First-principles data

Formula, Space group, Theory, Electron effective mass [m_e]
AlVO₄ (aluminium vanadate), "F4̄3m, #216", HSE06, 3.02